r²SCAN predicts that a (0001)-oriented Pt$_{2}$TiO$_{6}$ surface [P$\bar{3}$1m, trigonal] (remark: may be polar) has a surface energy of 2.53 J m-2.

r2SCAN+U predicts that a (2$\bar{1}$$\bar{1}$3)-oriented PbBiFeTiO$_{6}$ surface [R3, rhombohedral] has a surface energy of 0.96 J m-2.

r²SCAN gives a (001)-oriented Sr$_{2}$CaTi$_{3}$Pd$_{6}$Sb$_{6}$ surface [Fdd2, orthorhombic] (remark: may be polar) a surface energy of 1.00 J m-2.

r²SCAN gives the (10-17) surface of LiAl3 [R-3m] a surface energy of 0.79 J m-2.

r²SCAN predicts that the (11$\bar{2}$0) face of gallium nitride (GaN) [R3m, rhombohedral] has a surface energy of 1.98 J m-2.

r²SCAN gives a (01$\bar{1}$5)-oriented Sn$_{4}$Bi surface [R$\bar{3}$m, rhombohedral] a surface energy of 0.32 J m-2.

r2SCAN+rVV10 gives the (102) surface of chalcopyrite MgSiN2 [I-42d] a surface energy of 2.57 J m-2.

r2SCAN+U predicts that a (111)-oriented Cd$_{2}$NiO$_{4}$ surface [P4$_{1}$22, tetragonal] (non-spin-polarized) (remark: may be polar) has a surface energy of 1.25 J m-2.

r2SCAN+rVV10 gives the (211) surface of YTe2 [P4/nmm] a surface energy of 0.53 J m-2.

r2SCAN+rVV10 gives a (113)-oriented Pb$_{3}$Bi$_{2}$Te$_{6}$ surface [Fddd, orthorhombic] a surface energy of 0.36 J m-2.

r2SCAN+rVV10 predicts that the (110) surface of (SF3)(BF4) [Cmc21] has a surface energy of 0.18 J m-2.

r²SCAN gives a (201)-oriented Sc$_{15}$Sb$_{17}$S$_{48}$ surface [P1, triclinic] a surface energy of 0.42 J m-2.